| Crystal | Space group | System | Functional | Remark | Result |
|---|---|---|---|---|---|
| copper (Cu) | #225 | substitutional Ru dopant (RuCu) | r2SCAN | the same calculation in PBEsol missed its lab check | one third of the trace of the isotropic elastic dipole tensor, Tr(P)/3 (positive if the defect expands the lattice) 3.1 eV |
| Ta | Im-3m | Si on Ta's site | RPBE | the same calculation in PBEsol missed its lab check | one third of the trace of the isotropic elastic dipole tensor, Tr(P)/3 (positive if the defect expands the lattice) -5.8 eV |
| body-centered cubic columbium | - | substitutional Mn dopant (MnNb) | PBEsol | this method missed its lab check | one third of the trace of the isotropic elastic dipole tensor, Tr(P)/3 (positive if the defect expands the lattice) -8.4 eV |
| CaF2-type cobalt disilicide | - | Si-site As (AsSi) | PBEsol | not checked against measurements | one third of the trace of the isotropic elastic dipole tensor, Tr(P)/3 (positive if the defect expands the lattice) 3.3 eV |
| Ag | Fm-3m | Si on Ag's site | RPBE | the same calculation in PBEsol missed its lab check | one third of the trace of the isotropic elastic dipole tensor, Tr(P)/3 (positive if the defect expands the lattice) -2.1 eV |
| CsCl-type nickel monoaluminide | - | Al-site Cr (CrAl) | r2SCAN | not checked against measurements | one third of the trace of the isotropic elastic dipole tensor, Tr(P)/3 (positive if the defect expands the lattice) 1.5 eV |
| molybdenum (Mo) | #229 | substitutional Al dopant (AlMo) | r2SCAN | the same calculation in PBEsol missed its lab check | one third of the trace of the isotropic elastic dipole tensor, Tr(P)/3 (positive if the defect expands the lattice) -2.4 eV |
| wolfram (W) | #229 | substitutional Ru dopant (RuW) | r2SCAN | the same calculation in PBEsol missed its lab check | one third of the trace of the isotropic elastic dipole tensor, Tr(P)/3 (positive if the defect expands the lattice) -3.9 eV |
| diamond cubic elemental silicon | #227 | interstitial Co (Co(i)), global-minimum configuration found for each charge state | r2SCAN | - | triply degenerate eigenvalue of the elastic dipole tensor (q = +1, EF = Ev, > 0 for dilatation of the crystal) 1.7 eV |
| rock-salt titanium(IV) carbide | - | Ti-site Ta (TaTi) | PBEsol | not checked against measurements | one third of the trace of the isotropic elastic dipole tensor, Tr(P)/3 (positive if the defect expands the lattice) 3.9 eV |
| B2 RuAl | Pm-3m | vanadium (V, which isn't a vacancy) on Ru's site | PBEsol | not checked against measurements | one third of the trace of the isotropic elastic dipole tensor, Tr(P)/3 (positive if the defect expands the lattice) 2.7 eV |
| Rh | Fm-3m | P on Rh's site | RPBE | the same calculation in PBEsol missed its lab check | one third of the trace of the isotropic elastic dipole tensor, Tr(P)/3 (positive if the defect expands the lattice) -2.9 eV |